* H6 Mn1 Na1 Pb1 (F-43m): WC lowest zone-center optical phonon frequency (negative if imaginary) 85.70 cm^-1